| compound | case | method | remark | result |
|---|---|---|---|---|
| surface reaction ZrF3* → ZrF2* + F* over ZrSi2(021), Si-terminated, axes c < a < b | - | optB88-vdW//rev-vdW-DF2 | this method puts whole depositions too far uphill | reaction energy with each species adsorbed separately 0.35 eV |
| amorphous In-Zn-O with In:Zn = 5:1 | O atom (neighbours In at 2.09 Å (which has 4 O), In at 2.13 Å (4 O), In at 2.26 Å (6 O), In at 2.34 Å (6 O); 2.61 Å from the defect) at an O vacancy (charge +2; the missing O was bonded to 3 In and 1 Zn; nearest metals Zn at 2.5 Å, In at 2.6 Å, In at 2.7 Å, In at 2.7 Å and In at 3.0 Å), convolved with a 1 eV broadening function, energies calibrated on the observed peak of ZnO | LAK with a full core hole on r²SCAN geometries | such values missed their lab check; a learned potential made the glass | rising-edge energy at 0.25 Mb in the O K-edge absorption spectrum 531.18 eV; center of mass of the O K-edge XAS spectrum between 528 and 548 eV 538.10 eV; 1st peak energy in O K-XANES (of 2 peaks) 532.9 eV; photon energy of O K-edge absorption peak 2 of 2 538.9 eV |